DFT results

Compound	Functional	Remark	Result
the gas-phase reaction MnH(CO)5 → MnH(CO)4 + CO	ωB97M-V//PBE0-D3(BJ)	this method missed its lab check	bond-breaking enthalpy at 298 K 168.4 kJ/mol; Gibbs free energy of reaction at 298 K and 1 bar 118 kJ/mol; Gibbs free energy of reaction at 500 K and 1 bar 82 kJ/mol; Gibbs free energy of reaction at 700 K and 1 bar 47 kJ/mol
gas-phase reaction SeMe(NH2) → SeMe + NH2	CCSD(T)//PBE0-D3(BJ)	not checked against measurements	bond-breaking enthalpy at 298 K 237.2 kJ/mol
gas-phase reaction BMe2Et → BMe2 + Et	ωB97M-V//PBE0-D3(BJ)	not checked against measurements	bond-breaking enthalpy at 298 K 423.4 kJ/mol; Gibbs free energy of reaction at 298 K and 1 bar 366 kJ/mol; Gibbs free energy of reaction at 500 K and 1 bar 326 kJ/mol; Gibbs free energy of reaction at 700 K and 1 bar 287 kJ/mol
the gas-phase reaction Si(NMe2)(OiPr)3 → Si(NMe2)(OiPr)2 + OiPr	r2SCAN-D4//PBE0-D3(BJ)	not checked against measurements	bond-breaking enthalpy at 298 K 485.3 kJ/mol
gas-phase reaction Ti(NMe2) → Ti + NMe2	ωB97M-V//PBE0-D3(BJ)	not checked against measurements; a ground state's spin is unsure	bond-breaking enthalpy at 298 K 263.2 kJ/mol; Gibbs free energy of reaction at 298 K and 1 bar 223 kJ/mol; Gibbs free energy of reaction at 500 K and 1 bar 196 kJ/mol; Gibbs free energy of reaction at 700 K and 1 bar 169 kJ/mol
gas-phase reaction V(SH)4 → V(SH)3 + SH	ωB97M-V//PBE0-D3(BJ)	not checked against measurements; unsure, as CCSD(T) disagrees	bond-breaking enthalpy at 298 K 232.4 kJ/mol; Gibbs free energy of reaction at 298 K and 1 bar 181 kJ/mol; Gibbs free energy of reaction at 500 K and 1 bar 147 kJ/mol; Gibbs free energy of reaction at 700 K and 1 bar 114 kJ/mol
gas-phase reaction TaO(NEt2)3 → TaO(NEt2)2 + NEt2	ωB97M(2)//PBE0-D3(BJ)	not checked against measurements	bond-breaking enthalpy at 298 K 390.9 kJ/mol
gas-phase reaction SiMe3(iPr) → SiMe3 + iPr	ωB97M(2)//PBE0-D3(BJ)	-	bond-breaking enthalpy at 298 K 361.7 kJ/mol
gas-phase reaction MnCp(CO)2(N2) → MnCp(CO)(N2) + CO	ωB97M-V//PBE0-D3(BJ)	this method missed its lab check; unsure, as CCSD(T) disagrees	bond-breaking enthalpy at 298 K 154.4 kJ/mol; Gibbs free energy of reaction at 298 K and 1 bar 102 kJ/mol; Gibbs free energy of reaction at 500 K and 1 bar 65 kJ/mol; Gibbs free energy of reaction at 700 K and 1 bar 30 kJ/mol
gas-phase reaction BiMe3 → BiMe2 + Me	ωB97M-V//PBE0-D3(BJ)	not checked against measurements	bond-breaking enthalpy at 298 K 213.4 kJ/mol; Gibbs free energy of reaction at 298 K and 1 bar 166 kJ/mol; Gibbs free energy of reaction at 500 K and 1 bar 134 kJ/mol; Gibbs free energy of reaction at 700 K and 1 bar 101 kJ/mol
gas-phase reaction TaF4(OiPr) → TaF4 + OiPr	r2SCAN-D4//PBE0-D3(BJ)	not checked against measurements	bond-breaking enthalpy at 298 K 439.3 kJ/mol
the gas-phase reaction Ta(NEt)Cl3 → Ta(NEt)Cl2 + Cl	CCSD(T)//PBE0-D3(BJ)	-	bond-breaking enthalpy at 298 K 468.9 kJ/mol